Computed values

## WC-type TaN
SCAN results
N(E_F): 0.029 states/eV per atom

## FeTe2 (P63/mmc)
rev-vdW-DF2 results
density: 7.307 g/cc
average distance from each atom to its closest neighbor: 2.606 Å
length of lattice vector a: 3.592 Å
length of lattice vector c: 12.65 Å
minimum distance from Fe to any other atom: 2.606 Å
experiment: FeTe2 (Pnnm): density = 8.094 g/cm³ (300 K)